1. Cu4ZrS4 (I-42m), +1.6% biaxial strain in the (110) plane, other dimensions held: DFT-PBEsol (remark: without LO-TO splitting) highest zone-center phonon frequency 419 cm-1